First-principles data

HSE06 on r2SCAN geometries gives an In atom (bonded to 5 O at 2.06 to 2.41 Å) in amorphous InGaZnO4 of low density (5.53 g/cm³) (defect-free, quenched sample 7) (remark: such values missed their lab check, which had only other elements; a learned potential made the glass) a quadrupole coupling C_Q of ¹¹⁵In of 138 MHz.
transition-state theory on optB88-vdW//r2SCAN+rVV10 gives HfCl4 adsorbed on a full inhibitor layer of dichlorodimethylsilane (bound by SiMe2Cl2 + H* → SiC2H6Cl* + HCl; 2.8 per nm²) on amorphous SiO2 surface bearing 4.1 OH groups per nm² (1.45 nm² supercell) (remark: not checked against measurements; one patch of a glass that a learned potential made; the slab has a lower form; with estimated vibrations) a log10 of the rate constant of molecular desorption in s⁻¹ (150 °C) of 10.4, a log10 of the rate constant of molecular desorption in s⁻¹ (250 °C) of 11.8 and a log10 of the rate constant of molecular desorption in s⁻¹ (350 °C) of 12.7.